crystal, case, theory, remark, "full-layer coverage, until sites run out or further molecules gain over 1.4 eV less than the first [molecules per nm²]"
bare (0001) face of ruthenium, "inhibitor layer of butyl(dimethylamino)dimethylsilane (bound by SiMe2(nBu)(NMe2) → SiC8H20N* + ½ H2), lateral cell area: 1.57 nm²", optB88-vdW//r2SCAN+rVV10, r2SCAN+rVV10 missed its lab check on layers' densities and losses, 1.9